At the DFT (PBE) level, an ultrathin sheet of ZrSn3S8 (zirconium tin sulfide) (-1.5% in-plane uniaxial strain perpendicular to the shortest lattice vector) shows a resulting in-plane strain in the transverse direction of 0.353 %.